Task: estimate the r2SCAN+rVV10 result for ZnTlCl₃ (P2₁2₁2₁, No. 19).
Answer: density 4.59 g cm⁻³, ΔE vs. competing phases 5 meV/atom and cohesive energy Ec 2.95 eV atom⁻¹

Task: estimate the r2SCAN+rVV10 result for NbTl₃Se₄ (I-43m, No. 217).
Answer: density 6.99 g cm⁻³, ΔE vs. competing phases -44 meV/atom and cohesive energy Ec 3.76 eV atom⁻¹